Simulation summary

amorphous InGaZnO4, In atom (neighbours O at 2.09, 2.12, 2.13, 2.18 and 2.27 Å; nearest metal Ga at 3.06 Å; 4.82 Å from the defect) at an O vacancy (charge +1; the missing O was bonded to 3 In and 1 Zn; nearest metals In at 1.8 Å, Zn at 1.9 Å, In at 2.5 Å, In at 2.6 Å and Ga at 3.5 Å)
functional: r2SCAN
remark: a learned potential made the glass; this form is never the stable one in HSE06
net s spin on the atom (in its PAW sphere): 0.002 electrons
net p spin on the atom (in its PAW sphere): 0.001 electrons
net d spin on the atom (in its PAW sphere): 0.001 electrons